DFT results

When the Ru adatom on pseudomorphic 2 ML Mo/Ta(110) is calculated with PBEsol (remark: not checked against measurements; the added element's arrangement is assumed), the lowest hopping diffusion barrier is 0.642 eV.
When a single Ru adatom on Cu(111) under 1.5% of biaxial tension is calculated with r2SCAN+rVV10 (remark: not checked against measurements), the lowest hopping diffusion barrier is 0.026 eV.